DFT results

- CHNH₂(a) → CNH₂(a) + H(a) on the Al-terminated (001) face of θ-CuAl₂: harmonic transition-state theory on r2SCAN+rVV10//rev-vdW-DF2 (remark: the same calculation in rev-vdW-DF2 missed its lab check on barriers) lg(k_fwd/s⁻¹) at 200 °C -4.6, lg(k_fwd/s⁻¹) at 300 °C -1.3, lg(k_fwd/s⁻¹) at 400 °C 1.0, log10 of the site-normalized backward rate constant in s⁻¹ at unit coverages, 300 °C 10.2
- the reaction CH3C(CH3)N* + O* → CH3C(CH2)N* + OH* on Mo(110): harmonic transition-state theory on r2SCAN+rVV10//rev-vdW-DF2 (remark: the same calculation in rev-vdW-DF2 missed its lab check on barriers) log10 of the forward rate constant in site⁻¹ s⁻¹ at 200 °C and unit coverages -0.4, log10 of the forward rate constant in site⁻¹ s⁻¹ at 300 °C and unit coverages 1.9, log10 of the forward rate constant in site⁻¹ s⁻¹ at 400 °C and unit coverages 3.5, log10 of the site-normalized backward rate constant in s⁻¹ at unit coverages, 300 °C 5.8
- bond scission of adsorbed BH₂ that gives BH* and H* on copper (111): harmonic transition-state theory on rev-vdW-DF2 (remark: this method missed its lab check on barriers) lg(k_fwd/s⁻¹) at 200 °C 8.2, lg(k_fwd/s⁻¹) at 300 °C 9.0, lg(k_fwd/s⁻¹) at 400 °C 9.6, log10 of the site-normalized backward rate constant in s⁻¹ at unit coverages, 300 °C 11.2
- reaction of Co(acac)2* with O* to form Co(CH₃C(O)CHC(CH₂)O)(acac)* and OH* on the Co(0001) surface, acac: acetylacetonate: harmonic transition-state theory on r2SCAN+rVV10//rev-vdW-DF2 (remark: the same calculation in rev-vdW-DF2 missed its lab check on barriers; its magnetic state may differ from rev-vdW-DF2's; the barrier may be too low, as DFT didn't follow the whole path) log10 of the forward rate constant in site⁻¹ s⁻¹ at 200 °C and unit coverages 7.3, log10 of the forward rate constant in site⁻¹ s⁻¹ at 300 °C and unit coverages 8.2, log10 of the forward rate constant in site⁻¹ s⁻¹ at 400 °C and unit coverages 8.9, log10 of the site-normalized backward rate constant in s⁻¹ at unit coverages, 300 °C 5.9
- cyclo[CH₂CHCHCHCH₂CHCHCH]* + * → cyclo[CCHCH₂CHCHCHCH₂CH]* + H* over Rh(111): harmonic transition-state theory on r2SCAN+rVV10//rev-vdW-DF2 (remark: the same calculation in rev-vdW-DF2 missed its lab check on barriers; the slab's lower magnetic state isn't used) lg(k_fwd/s⁻¹) at 200 °C 8.5, lg(k_fwd/s⁻¹) at 300 °C 9.4, lg(k_fwd/s⁻¹) at 400 °C 9.9, log10 of the site-normalized backward rate constant in s⁻¹ at unit coverages, 300 °C 8.4
- *MoI₃ → *MoI₂ + *I on t-MoSi₂(112) (tetragonal phase, Si-terminated): harmonic transition-state theory on optB88-vdW//rev-vdW-DF2 (remark: the same calculation in rev-vdW-DF2 missed its lab check on barriers) lg(k_fwd/s⁻¹) at 200 °C 12.1, lg(k_fwd/s⁻¹) at 300 °C 12.1, lg(k_fwd/s⁻¹) at 400 °C 12.1, log10 of the site-normalized backward rate constant in s⁻¹ at unit coverages, 300 °C 9.9
- the reaction H2* + Cl* → HCl* + H* on Co/Si-terminated CoSi(100): harmonic transition-state theory on r2SCAN+rVV10//rev-vdW-DF2 (remark: the same calculation in rev-vdW-DF2 missed its lab check on barriers; no saddle was found on the path; the slab's lower magnetic state isn't used) log10 of the forward rate constant in site⁻¹ s⁻¹ at 200 °C and unit coverages 0.6, log10 of the forward rate constant in site⁻¹ s⁻¹ at 300 °C and unit coverages 2.9, log10 of the forward rate constant in site⁻¹ s⁻¹ at 400 °C and unit coverages 4.6, log10 of the site-normalized backward rate constant in s⁻¹ at unit coverages, 300 °C 13.1
- reaction Ru(CH3)(Cp)* → Ru(Cp)* + CH3* on Ru(0001): harmonic transition-state theory on optB88-vdW//rev-vdW-DF2 (remark: the same calculation in rev-vdW-DF2 missed its lab check on barriers; no saddle, as the path falls straight to the products) lg(k_fwd/s⁻¹) at 200 °C 8.1, lg(k_fwd/s⁻¹) at 300 °C 8.8, lg(k_fwd/s⁻¹) at 400 °C 9.3, log10 of the site-normalized backward rate constant in s⁻¹ at unit coverages, 300 °C 4.3
- formation of Ti* and I* from TiI* on the Si-terminated (021) plane of C49-type TiSi₂ (axis convention a < c < b): harmonic transition-state theory on rev-vdW-DF2 (remark: this method missed its lab check on barriers; the surface itself rearranges) lg(k_fwd/s⁻¹) at 200 °C 4.2, lg(k_fwd/s⁻¹) at 300 °C 5.6, lg(k_fwd/s⁻¹) at 400 °C 6.6, log10 of the site-normalized backward rate constant in s⁻¹ at unit coverages, 300 °C 10.1
- elementary step CH₂CCH₂* + O* → CH₂CCH* + OH* on Ir(111): harmonic transition-state theory on r2SCAN+rVV10//rev-vdW-DF2 (remark: the same calculation in rev-vdW-DF2 missed its lab check on barriers) log10 of the forward rate constant in site⁻¹ s⁻¹ at 200 °C and unit coverages -1.5, log10 of the forward rate constant in site⁻¹ s⁻¹ at 300 °C and unit coverages 1.1, log10 of the forward rate constant in site⁻¹ s⁻¹ at 400 °C and unit coverages 2.9, log10 of the site-normalized backward rate constant in s⁻¹ at unit coverages, 300 °C 1.8
- *CHNH → *CNH + *H on NbSi₂(101̄2) (Si-terminated): harmonic transition-state theory on rev-vdW-DF2 (remark: this method missed its lab check on barriers) lg(k_fwd/s⁻¹) at 200 °C 3.7, lg(k_fwd/s⁻¹) at 300 °C 5.4, lg(k_fwd/s⁻¹) at 400 °C 6.6, log10 of the site-normalized backward rate constant in s⁻¹ at unit coverages, 300 °C 3.3
- the reaction Ti(NH2)Br2* + H* → Ti(NH2)Br* + HBr* on N/Ti-terminated TiN(100): harmonic transition-state theory on RPBE//rev-vdW-DF2 (remark: the saddle is only one stage's, and another may be higher; freeing the products takes more than this barrier; DFT didn't follow the whole path; a reactant or product has no intact minimum) log10 of the forward rate constant in site⁻¹ s⁻¹ at 200 °C and unit coverages -8.1, log10 of the forward rate constant in site⁻¹ s⁻¹ at 300 °C and unit coverages -4.4, log10 of the forward rate constant in site⁻¹ s⁻¹ at 400 °C and unit coverages -1.9
- Ta(NH)F₂* dissociation to TaNF₂* + H* over ε-TaN(101̄1) with N termination: harmonic transition-state theory on r2SCAN+rVV10//rev-vdW-DF2 (remark: the same calculation in rev-vdW-DF2 missed its lab check on barriers) lg(k_fwd/s⁻¹) at 200 °C 4.2, lg(k_fwd/s⁻¹) at 300 °C 5.8, lg(k_fwd/s⁻¹) at 400 °C 6.9, log10 of the site-normalized backward rate constant in s⁻¹ at unit coverages, 300 °C -2.1
- reaction AlH2(N(CH3)3)* → AlH2* + N(CH3)3* on Al-terminated γ-TiAl(110): harmonic transition-state theory on optB88-vdW//rev-vdW-DF2 (remark: the same calculation in rev-vdW-DF2 missed its lab check on barriers) lg(k_fwd/s⁻¹) at 200 °C 7.9, lg(k_fwd/s⁻¹) at 300 °C 8.9, lg(k_fwd/s⁻¹) at 400 °C 9.6, log10 of the site-normalized backward rate constant in s⁻¹ at unit coverages, 300 °C 8.6
- the reaction CH3CH2CH2CH3* → CH3CH2CH2CH2* + H* on Si-terminated Mo3Si(110): harmonic transition-state theory on rev-vdW-DF2 (remark: this method missed its lab check on barriers; the barrier may be too low, as DFT didn't follow the whole path) lg(k_fwd/s⁻¹) at 200 °C 1.2, lg(k_fwd/s⁻¹) at 300 °C 3.0, lg(k_fwd/s⁻¹) at 400 °C 4.3, log10 of the site-normalized backward rate constant in s⁻¹ at unit coverages, 300 °C 4.5, log₁₀ of the surface reaction probability per collision from the gas phase at 300 °C -9.4
- elementary step Al(CH₃CH(CH₂)CH₃)3Cl* → Al(CH₃CH(CH₂)CH₃)2Cl* + CH₃CH(CH₂)CH₃* over the Al–Sc-terminated (111) surface of Al₃Sc: harmonic transition-state theory on r2SCAN+rVV10//rev-vdW-DF2 (remark: the same calculation in rev-vdW-DF2 missed its lab check on barriers) lg(k_fwd/s⁻¹) at 200 °C 4.9, lg(k_fwd/s⁻¹) at 300 °C 6.3, lg(k_fwd/s⁻¹) at 400 °C 7.3, log10 of the site-normalized backward rate constant in s⁻¹ at unit coverages, 300 °C -1.2
- *SiH₂F → *SiHF + *H on NiSi₂(111) (Si-terminated): harmonic transition-state theory on RPBE//rev-vdW-DF2 lg(k_fwd/s⁻¹) at 200 °C 4.8, lg(k_fwd/s⁻¹) at 300 °C 6.1, lg(k_fwd/s⁻¹) at 400 °C 7.0, log10 of the site-normalized backward rate constant in s⁻¹ at unit coverages, 300 °C 6.9
- hydrogen loss from adsorbed CHOH (CHOH* → HCO* + H*) on the Ni/Si-terminated NiSi(010) slab with bulk axes b < a < c: harmonic transition-state theory on r2SCAN+rVV10//rev-vdW-DF2 (remark: the same calculation in rev-vdW-DF2 missed its lab check on barriers) lg(k_fwd/s⁻¹) at 200 °C 8.3, lg(k_fwd/s⁻¹) at 300 °C 9.1, lg(k_fwd/s⁻¹) at 400 °C 9.8, log10 of the site-normalized backward rate constant in s⁻¹ at unit coverages, 300 °C 0.4
- the reaction Al(acac)Cl* → Al(acac)* + Cl* on Al-terminated RuAl(100), acac: acetylacetonate: harmonic transition-state theory on optB88-vdW//rev-vdW-DF2 (remark: the same calculation in rev-vdW-DF2 missed its lab check on barriers; the saddle has no imaginary mode on a rigid slab) lg(k_fwd/s⁻¹) at 200 °C 5.5, lg(k_fwd/s⁻¹) at 300 °C 6.8, lg(k_fwd/s⁻¹) at 400 °C 7.7, log10 of the site-normalized backward rate constant in s⁻¹ at unit coverages, 300 °C 10.2
- the reaction CHOH* → COH* + H* on Si-terminated Mo5Si3(110): harmonic transition-state theory on r2SCAN+rVV10//rev-vdW-DF2 (remark: the same calculation in rev-vdW-DF2 missed its lab check on barriers) lg(k_fwd/s⁻¹) at 200 °C 9.8, lg(k_fwd/s⁻¹) at 300 °C 10.5, lg(k_fwd/s⁻¹) at 400 °C 11.0, log10 of the site-normalized backward rate constant in s⁻¹ at unit coverages, 300 °C 4.2
- SiH₃Cl(ads) → SiH₂Cl(ads) + H(ads) on Ni-terminated δ-Ni₂Si(100) (axes b < a < c): harmonic transition-state theory on RPBE//rev-vdW-DF2 (remark: it probably has a faster way to split) lg(k_fwd/s⁻¹) at 200 °C 12.8, lg(k_fwd/s⁻¹) at 300 °C 12.9, lg(k_fwd/s⁻¹) at 400 °C 12.9, log10 of the site-normalized backward rate constant in s⁻¹ at unit coverages, 300 °C 9.3, log₁₀ of the surface reaction probability per collision from the gas phase at 300 °C 0.0
- cyclo[C(CH₂CH₃)CH₂CH₂CH₂CH]* + * → cyclo[C(CH₂CH₃)CH₂CH₂CHCH]* + H* over Ni(111): harmonic transition-state theory on optB88-vdW//rev-vdW-DF2 (remark: the same calculation in rev-vdW-DF2 missed its lab check on barriers) lg(k_fwd/s⁻¹) at 200 °C 9.9, lg(k_fwd/s⁻¹) at 300 °C 10.5, lg(k_fwd/s⁻¹) at 400 °C 10.9, log10 of the site-normalized backward rate constant in s⁻¹ at unit coverages, 300 °C 7.3, log₁₀ of the surface reaction probability per collision from the gas phase at 300 °C 0.0
- SiN* ⟶ N* + Si* dissociation on the Si-terminated (101̄2) facet of TaSi₂: harmonic transition-state theory on optB88-vdW//rev-vdW-DF2 (remark: the same calculation in rev-vdW-DF2 missed its lab check on barriers) lg(k_fwd/s⁻¹) at 200 °C 2.2, lg(k_fwd/s⁻¹) at 300 °C 4.0, lg(k_fwd/s⁻¹) at 400 °C 5.3
- CH₃C(CH)N(a) → CH₃CN(a) + CH(a) on the tungsten (110) surface: harmonic transition-state theory on r2SCAN+rVV10//rev-vdW-DF2 (remark: the same calculation in rev-vdW-DF2 missed its lab check on barriers) lg(k_fwd/s⁻¹) at 200 °C 8.1, lg(k_fwd/s⁻¹) at 300 °C 9.0, lg(k_fwd/s⁻¹) at 400 °C 9.6, log10 of the site-normalized backward rate constant in s⁻¹ at unit coverages, 300 °C -3.0
- reaction Pt(CH3)2(cod)* → Pt(CH3)(cod)* + CH3* on Si-terminated PtSi(011) (axes b < a < c), cod: 1,5-cyclooctadiene: harmonic transition-state theory on rev-vdW-DF2 (remark: this method missed its lab check on barriers; it probably has a faster way to split; DFT didn't follow the whole path) lg(k_fwd/s⁻¹) at 200 °C 8.4, lg(k_fwd/s⁻¹) at 300 °C 9.2, lg(k_fwd/s⁻¹) at 400 °C 9.7, log10 of the site-normalized backward rate constant in s⁻¹ at unit coverages, 300 °C -3.5, log₁₀ of the surface reaction probability per collision from the gas phase at 300 °C 0.0
- CNH(ads) → NH(ads) + C(ads) on mixed-terminated (Co/Si) CoSi₂(110): harmonic transition-state theory on optB88-vdW//rev-vdW-DF2 (remark: the same calculation in rev-vdW-DF2 missed its lab check on barriers) lg(k_fwd/s⁻¹) at 200 °C 0.1, lg(k_fwd/s⁻¹) at 300 °C 2.0, lg(k_fwd/s⁻¹) at 400 °C 3.3, log10 of the site-normalized backward rate constant in s⁻¹ at unit coverages, 300 °C -0.1
- *AlH₂Br → *AlHBr + *H on Al₃Ti(110) (Al-terminated): harmonic transition-state theory on rev-vdW-DF2 (remark: this method missed its lab check on barriers) lg(k_fwd/s⁻¹) at 200 °C 9.6, lg(k_fwd/s⁻¹) at 300 °C 10.3, lg(k_fwd/s⁻¹) at 400 °C 10.8, log10 of the site-normalized backward rate constant in s⁻¹ at unit coverages, 300 °C 10.4, log₁₀ of the surface reaction probability per collision from the gas phase at 300 °C 0.0
- surface dissociation step CHCHN* + * → CCHN* + H* on Al/Ni-terminated NiAl(110): harmonic transition-state theory on rev-vdW-DF2 (remark: this method missed its lab check on barriers) lg(k_fwd/s⁻¹) at 200 °C 3.6, lg(k_fwd/s⁻¹) at 300 °C 5.3, lg(k_fwd/s⁻¹) at 400 °C 6.5, log10 of the site-normalized backward rate constant in s⁻¹ at unit coverages, 300 °C 8.6
- the reaction Mo(NH)F5* → MoF5* + NH* on Mo/N-terminated β-Mo2N(001): harmonic transition-state theory on RPBE//rev-vdW-DF2 lg(k_fwd/s⁻¹) at 200 °C 4.5, lg(k_fwd/s⁻¹) at 300 °C 5.8, lg(k_fwd/s⁻¹) at 400 °C 6.7, log10 of the site-normalized backward rate constant in s⁻¹ at unit coverages, 300 °C -8.0
- reaction Zr(Cp)* + H* → Zr* + CpH* on Si-terminated ZrSi2(021) (axes c < a < b): harmonic transition-state theory on r2SCAN+rVV10//rev-vdW-DF2 (remark: the same calculation in rev-vdW-DF2 missed its lab check on barriers; only an estimate, as no saddle converged) log10 of the forward rate constant in site⁻¹ s⁻¹ at 200 °C and unit coverages -28.1, log10 of the forward rate constant in site⁻¹ s⁻¹ at 300 °C and unit coverages -20.9, log10 of the forward rate constant in site⁻¹ s⁻¹ at 400 °C and unit coverages -15.9, log10 of the site-normalized backward rate constant in s⁻¹ at unit coverages, 300 °C -1.9
- reaction Hf(N(CH3)2)2* → Hf(CH3NCH2)(N(CH3)2)* + H* on Si-terminated HfSi(210) (axes b < c < a): harmonic transition-state theory on RPBE//rev-vdW-DF2 (remark: the barrier may be too low, as DFT didn't follow the whole path) lg(k_fwd/s⁻¹) at 200 °C 6.1, lg(k_fwd/s⁻¹) at 300 °C 7.3, lg(k_fwd/s⁻¹) at 400 °C 8.1, log10 of the site-normalized backward rate constant in s⁻¹ at unit coverages, 300 °C 7.8